{"formula": "amorphous 55.2ZrO₂·22.7Ta₂O₅·22.1TiO₂", "xc": "DFT-r2SCAN", "remark": "a learned potential made the glass", "zero-frequency dielectric constant": 21.662}
{"formula": "amorphous 56.2In₂O₃·43.8GeO₂", "xc": "DFT-r2SCAN", "remark": "a learned potential made the glass", "zero-frequency dielectric constant": 13.867}
{"formula": "amorphous Si88Mg12 oxynitride with 77% N", "xc": "DFT-r2SCAN", "remark": "a learned potential made the glass", "zero-frequency dielectric constant": 8.516}
{"formula": "amorphous In59Ga24Al17 oxide", "xc": "DFT-r2SCAN", "remark": "a learned potential made the glass", "zero-frequency dielectric constant": 13.826}
{"formula": "amorphous 61.1SiO₂·25.7B₂O₃·13.2P₂O₅", "xc": "DFT-r2SCAN", "remark": "a learned potential made the glass", "zero-frequency dielectric constant": 3.812}
{"formula": "a-Ge₂₇Te₂₈Se₄₅", "xc": "DFT-r2SCAN", "remark": "a learned potential made the glass", "zero-frequency dielectric constant": 11.519}
{"formula": "amorphous 32.6Al₂O₃·22.5B₂O₃·26.4CaO·18.6SiO₂", "xc": "DFT-r2SCAN", "remark": "a learned potential made the glass", "zero-frequency dielectric constant": 6.953}
{"formula": "amorphous 72ZrO₂·28ZnO", "xc": "DFT-r2SCAN", "remark": "a learned potential made the glass", "zero-frequency dielectric constant": 21.792}
{"formula": "amorphous 83.7SnO₂·16.3Ga₂O₃", "xc": "DFT-r2SCAN", "remark": "a learned potential made the glass", "zero-frequency dielectric constant": 13.800}
{"formula": "a-Si₀.₇₅B₀.₂₅O₀.₇₅N₀.₇₅", "xc": "DFT-r2SCAN", "remark": "a learned potential made the glass", "zero-frequency dielectric constant": 5.676}
{"formula": "a-In₉Ge₁₀As₂₉Se₅₂", "xc": "DFT-r2SCAN", "remark": "a learned potential made the glass", "zero-frequency dielectric constant": 12.963}
{"formula": "a-Al₀.₇₅Mg₀.₂₅ON₀.₂₅", "xc": "DFT-r2SCAN", "remark": "a learned potential made the glass", "zero-frequency dielectric constant": 8.909}